DFT results

Task: estimate the HSE06 hybrid DFT result for the (Al_Hf–Nb_Hf) defect complex in monoclinic HfO2 [P2_1/c, no. 14] (most stable configuration of each charge state) (remark: not checked against measurements).
Answer: lowest principal value of the elastic dipole (positive if it expands the crystal) (charge 0) -19.3 eV, middle principal value of the elastic dipole (positive if it expands the crystal) (charge 0) -11.9 eV and highest principal value of the elastic dipole (positive if it expands the crystal) (charge 0) -6.4 eV

Q: What does DD-r²SCAN give for the (Te_Si–Cl_i) defect complex in diamond cubic Si [Fd-3m, no. 227] (most stable configuration of each charge state)?
A: The lowest principal value of the elastic dipole (positive if it expands the crystal) (charge +1, Fermi level at the valence band top) is 10.8 eV, the middle principal value of the elastic dipole (positive if it expands the crystal) (charge +1, Fermi level at the valence band top) is 13.3 eV and the highest principal value of the elastic dipole (positive if it expands the crystal) (charge +1, Fermi level at the valence band top) is 34.9 eV.

Q: What does DD-r²SCAN give for the (Y_Al–Zn_Al) defect complex in w-AlN (most stable configuration of each charge state) (remark: not checked against measurements)?
A: The lowest principal value of the elastic dipole (positive if it expands the crystal) (charge -1, Fermi level at the valence band top) is 12.2 eV, the middle principal value of the elastic dipole (positive if it expands the crystal) (charge -1, Fermi level at the valence band top) is 28.3 eV and the highest principal value of the elastic dipole (positive if it expands the crystal) (charge -1, Fermi level at the valence band top) is 29.3 eV.

Task: estimate the r2SCAN meta-GGA result for the (B_Si–Cl_C) defect complex in 4H-SiC (most stable configuration of each charge state) (remark: not checked against measurements).
Answer: lowest principal value of the elastic dipole (positive if it expands the crystal) (charge +1, Fermi level at the valence band top) 0.0 eV, middle principal value of the elastic dipole (positive if it expands the crystal) (charge +1, Fermi level at the valence band top) 6.5 eV and highest principal value of the elastic dipole (positive if it expands the crystal) (charge +1, Fermi level at the valence band top) 12.9 eV

Q: What does HSE06 hybrid DFT give for La on Zr's site next to Y on Zr's site in monoclinic ZrO2 [P21/c] (in its lowest form at each charge) (remark: the pair may not be bound; not checked against measurements)?
A: The lowest principal value of the elastic dipole (positive if it expands the crystal) (charge -2, Fermi level at the valence band top) is 19.7 eV, the middle principal value of the elastic dipole (positive if it expands the crystal) (charge -2, Fermi level at the valence band top) is 28.9 eV and the highest principal value of the elastic dipole (positive if it expands the crystal) (charge -2, Fermi level at the valence band top) is 34.3 eV.

Task: estimate the HSE06 hybrid DFT result for a Hf_i center in zinc-blende BN (most stable configuration on the diffusion path) (remark: not checked against measurements).
Answer: lowest principal value of the elastic dipole (positive if it expands the crystal) (charge +2, Fermi level at the valence band top) 50.7 eV, middle principal value of the elastic dipole (positive if it expands the crystal) (charge +2, Fermi level at the valence band top) 61.2 eV and highest principal value of the elastic dipole (positive if it expands the crystal) (charge +2, Fermi level at the valence band top) 89.7 eV

Task: estimate the r2SCAN meta-GGA result for the (Si_Ga–N_i) defect complex in wurtzite GaN (most stable configuration of each charge state) (remark: not checked against measurements).
Answer: lowest principal value of the elastic dipole (positive if it expands the crystal) (charge 0) 3.0 eV, middle principal value of the elastic dipole (positive if it expands the crystal) (charge 0) 6.9 eV and highest principal value of the elastic dipole (positive if it expands the crystal) (charge 0) 15.3 eV

Q: What does DD-r²SCAN give for the (C_Al–Mg_Al) defect complex in alpha-Al2O3 [R-3c, no. 167] (most stable configuration of each charge state) (remark: the supercell may bias an open shell's anisotropy; not checked against measurements)?
A: The lowest principal value of the elastic dipole (positive if it expands the crystal) (charge -1, Fermi level at the valence band top) is 2.9 eV, the middle principal value of the elastic dipole (positive if it expands the crystal) (charge -1, Fermi level at the valence band top) is 5.6 eV and the highest principal value of the elastic dipole (positive if it expands the crystal) (charge -1, Fermi level at the valence band top) is 9.6 eV.

Task: estimate the HSE06 hybrid DFT result for Al on C's site next to S on C's site in C [Fd-3m] (in its lowest form at each charge).
Answer: lowest principal value of the elastic dipole (positive if it expands the crystal) (charge +1, Fermi level at the valence band top) 34.2 eV, middle principal value of the elastic dipole (positive if it expands the crystal) (charge +1, Fermi level at the valence band top) 55.5 eV and highest principal value of the elastic dipole (positive if it expands the crystal) (charge +1, Fermi level at the valence band top) 55.5 eV

Task: estimate the r2SCAN meta-GGA result for an Ir_Ga center in CuAu-I ordered InGaAs2 (chemically ordered alloy, most stable configuration at every charge state) (remark: not checked against measurements).
Answer: lowest principal value of the elastic dipole (positive if it expands the crystal) (charge +2, Fermi level at the valence band top) -2.7 eV, middle principal value of the elastic dipole (positive if it expands the crystal) (charge +2, Fermi level at the valence band top) 1.9 eV and highest principal value of the elastic dipole (positive if it expands the crystal) (charge +2, Fermi level at the valence band top) 1.9 eV

Task: estimate the r2SCAN meta-GGA result for La on Hf's site next to a vacancy of O in HfSiO4 [I41/amd] (in its lowest form at each charge) (remark: the supercell may bias an open shell's anisotropy; not checked against measurements).
Answer: lowest principal value of the elastic dipole (positive if it expands the crystal) (charge -2, Fermi level at the valence band top) 14.4 eV, middle principal value of the elastic dipole (positive if it expands the crystal) (charge -2, Fermi level at the valence band top) 23.6 eV and highest principal value of the elastic dipole (positive if it expands the crystal) (charge -2, Fermi level at the valence band top) 28.3 eV

Task: estimate the HSE06 hybrid DFT result for C on O's site next to C on O's site in alpha-quartz SiO2 [P3221] (in its lowest form at each charge) (remark: the supercell may bias an open shell's anisotropy; depends on the cell's size; not checked against measurements).
Answer: lowest principal value of the elastic dipole (positive if it expands the crystal) (charge -1, Fermi level at the valence band top) -10.6 eV, middle principal value of the elastic dipole (positive if it expands the crystal) (charge -1, Fermi level at the valence band top) -1.3 eV and highest principal value of the elastic dipole (positive if it expands the crystal) (charge -1, Fermi level at the valence band top) 2.8 eV

Task: estimate the r2SCAN meta-GGA result for the (Ga_Mg–V_O) defect complex in MgO [Fm-3m, no. 225] (most stable configuration of each charge state) (remark: not checked against measurements).
Answer: lowest principal value of the elastic dipole (positive if it expands the crystal) (charge -1, Fermi level at the valence band top) 12.7 eV, middle principal value of the elastic dipole (positive if it expands the crystal) (charge -1, Fermi level at the valence band top) 15.6 eV and highest principal value of the elastic dipole (positive if it expands the crystal) (charge -1, Fermi level at the valence band top) 15.6 eV

Task: estimate the HSE06 hybrid DFT result for the (Si_Ga–V_Ga) defect complex in cubic GaAs (most stable configuration of each charge state) (remark: the spin is unsure).
Answer: lowest principal value of the elastic dipole (positive if it expands the crystal) (charge 0) -9.5 eV, middle principal value of the elastic dipole (positive if it expands the crystal) (charge 0) -9.2 eV and highest principal value of the elastic dipole (positive if it expands the crystal) (charge 0) -3.1 eV

Q: What does DD-r²SCAN give for a Ni_Ga center in zinc-blende GaP (most stable configuration of each charge state) (remark: not checked against measurements)?
A: The lowest principal value of the elastic dipole (positive if it expands the crystal) (charge -2, Fermi level at the valence band top) is -6.1 eV, the middle principal value of the elastic dipole (positive if it expands the crystal) (charge -2, Fermi level at the valence band top) is -2.2 eV and the highest principal value of the elastic dipole (positive if it expands the crystal) (charge -2, Fermi level at the valence band top) is -2.2 eV.

Task: estimate the HSEsol result for Ga on Ge's site next to Si on Ge's site in rutile GeO2 [P42/mnm] (in its lowest form at each charge) (remark: not checked against measurements).
Answer: lowest principal value of the elastic dipole (positive if it expands the crystal) (charge -1, Fermi level at the valence band top) -4.5 eV, middle principal value of the elastic dipole (positive if it expands the crystal) (charge -1, Fermi level at the valence band top) -4.0 eV and highest principal value of the elastic dipole (positive if it expands the crystal) (charge -1, Fermi level at the valence band top) -0.1 eV